| Crystal | Symmetry | Method | Remark | Energy of mixing from Se and S in the C2221 structure [meV/atom] |
|---|---|---|---|---|
| Se3S5 | P1, triclinic | HSE06+D3(BJ) | doubtful: it includes the strain energy of another functional's geometry | 27.24 |